Computed values

Sn2GeSiO8 (P2/m), +1.5% biaxial strain in the (001) plane | MACE-MPA-0 (machine-learned potential) | volume 10.8 A^3/atom